With HSE06-D3//r²SCAN+rVV10, we obtain for SiCl4 on a clean Ge(111) slab with a (2×2) adatom–rest-atom structure (coverage 0.60 × 10¹⁴ cm⁻², molecular state) (remark: the same calculation in r2SCAN+rVV10 missed its lab check; at best metastable, as a reacted form is lower in r2SCAN+rVV10) an adsorption energy (negative if bound) of -0.67 eV.
Calculations on the Si vacancy in orthorhombic palladium monosilicide (PdSi) in Pnma with r2SCAN yield a relaxation volume (192-site supercell) of -6.3 Å³ and a distance from the vacant site to the nearest Pd atom of 2.46 Å.
Calculations on the reaction [C5H13O2Si]* + Ru(tmm)(CO)3 → [C5H13O2Si]Ru(tmm)(CO)2* + CO (Ru(tmm)(CO)3 = tricarbonyl(trimethylenemethane)ruthenium) at a full inhibitor layer of trimethoxy(propyl)silane (bound by Si(nPr)(OMe)3 → SiC5H13O2* + CH2O* + ½ H2; 2.0 per nm²) on clean W(110) (supercell area of 1.48 nm²) with r²SCAN+rVV10 (remark: not checked against measurements; the separated products may be too high) yield a reaction energy (from the separated reactants to the separated products) of 1.64 eV.
Calculations on F interstitial migration in tetragonal titanium trialuminide (TiAl3) in I4/mmm (easiest diffusion direction, lying in (001)) with r²SCAN + harmonic transition-state theory (remark: not checked against measurements) yield a log10 of the diffusivity in m²/s (100 °C) of -9.3, a log10 of the diffusivity in m²/s (400 °C) of -8.3, a log10 of the diffusivity in m²/s (800 °C) of -7.8, an activation energy of diffusion (Arrhenius slope at 400 °C) of 0.16 eV and a log10 of the diffusion prefactor D0 in m²/s (400 °C) of -7.1.